We ran HSE06 on triclinic Cu3Nb2O8 (P-1) and found that its free path beyond which half of the heat is carried at 300 K by the Boltzmann equation in HSE06 is 31.4 nm, its share of the heat-carrying phonons' scattering that is by four-phonon collisions at 300 K by the Boltzmann equation in HSE06 is 8.0 % and its share of the lattice thermal conductivity in HSE06 at 300 K that is left in grains of 50 nm is 61 %.
We ran HSE06 on orthorhombic Gd2WO6 (P212121) and found that its free path beyond which half of the heat is carried at 300 K by the Boltzmann equation in HSE06 is 45.4 nm and its share of the heat-carrying phonons' scattering that is by four-phonon collisions at 300 K by the Boltzmann equation in HSE06 is 3.8 %.
We ran HSE06 on CaV4O10 (Pmm2) and found that its free path beyond which half of the heat is carried at 300 K by the Boltzmann equation in HSE06 is 13.4 nm and its share of the heat-carrying phonons' scattering that is by four-phonon collisions at 300 K by the Boltzmann equation in HSE06 is 16.8 %.
When trigonal KZnGa3P4 (P3m1) is calculated with HSE06, the free path beyond which half of the heat is carried at 300 K by the Boltzmann equation in HSE06 is 33.9 nm and the share of the heat-carrying phonons' scattering that is by four-phonon collisions at 300 K by the Boltzmann equation in HSE06 is 10.8 %.
We ran HSE06 on tetragonal ZnMnGa4S8 (P-4) and found that its free path beyond which half of the heat is carried at 300 K by the Boltzmann equation in HSE06 is 148.3 nm and its share of the heat-carrying phonons' scattering that is by four-phonon collisions at 300 K by the Boltzmann equation in HSE06 is 8.3 %.
We ran HSE06 on monoclinic LaCu2O4 (C2/c) and found that its free path beyond which half of the heat is carried at 300 K by the Boltzmann equation in HSE06 is 72.1 nm and its share of the heat-carrying phonons' scattering that is by four-phonon collisions at 300 K by the Boltzmann equation in HSE06 is 2.5 %.
When rhombohedral Mg13Se7S6 (R-3m) is calculated with HSE06, the free path beyond which half of the heat is carried at 300 K by the Boltzmann equation in HSE06 is 16.3 nm, the mean lattice thermal conductivity with one isotope of each element at 300 K by the Boltzmann equation in HSE06 is 4.21 W/(m K) and the share of the heat-carrying phonons' scattering that is by four-phonon collisions at 300 K by the Boltzmann equation in HSE06 is 11.3 %.
We ran HSE06 on orthorhombic Tl2VO3 (Pnma) and found that its free path beyond which half of the heat is carried at 300 K by the Boltzmann equation in HSE06 is 1.9 nm and its share of the heat-carrying phonons' scattering that is by four-phonon collisions at 300 K by the Boltzmann equation in HSE06 is 22.3 %.
We ran HSE06 on orthorhombic MgVO3 (Cmcm) and found that its free path beyond which half of the heat is carried at 300 K by the Boltzmann equation in HSE06 is 80.3 nm and its share of the heat-carrying phonons' scattering that is by four-phonon collisions at 300 K by the Boltzmann equation in HSE06 is 20.0 %.
When monoclinic Sr3IrO6 (P21/c) is calculated with HSE06, the free path beyond which half of the heat is carried at 300 K by the Boltzmann equation in HSE06 is 16.8 nm and the share of the heat-carrying phonons' scattering that is by four-phonon collisions at 300 K by the Boltzmann equation in HSE06 is 15.0 %.
When tetragonal Cu5ZnO8 (I-4m2) is calculated with HSE06, the free path beyond which half of the heat is carried at 300 K by the Boltzmann equation in HSE06 is 61.3 nm, the share of the heat-carrying phonons' scattering that is by four-phonon collisions at 300 K by the Boltzmann equation in HSE06 is 6.3 % and the rise in the lattice thermal conductivity in HSE06 at 300 K with one isotope of each element is 1.4 %.
When cubic Mg4CuAg3Sb4 (P-43m) is calculated with HSE06, the free path beyond which half of the heat is carried at 300 K by the Boltzmann equation in HSE06 is 25.4 nm and the share of the heat-carrying phonons' scattering that is by four-phonon collisions at 300 K by the Boltzmann equation in HSE06 is 18.2 %.